First-principles data

crystal, case, method, remark, log10 of the desorption rate constant in s⁻¹ (200 °C), log10 of the desorption rate constant in s⁻¹ (300 °C), log10 of the desorption rate constant in s⁻¹ (400 °C)
EtCpH on Co(0001), EtCpH: 1-ethylcyclopentadiene, detailed balance with unit sticking on rev-vdW-DF2, this method missed its lab check on binding energies, -0.2, 3.0, 5.3